Calculated properties

a-InGaZnO4 obtained at a quenching rate of 3 K ps⁻¹, Ga atom (bonded to 5 O; 3.52 Å from the defect) at an O vacancy (charge 0; the missing O was bonded to 3 In and 1 Zn; nearest metals In at 1.4 Å, In at 2.0 Å, In at 2.7 Å, Zn at 2.7 Å and Ga at 3.1 Å) / HSE06 on r2SCAN geometries (remark: such values missed their lab check; a learned potential made the glass; it may ionize in a larger cell; the sign means little, as η is near 1) / ⁷¹Ga QCC (C_Q): -17.8 MHz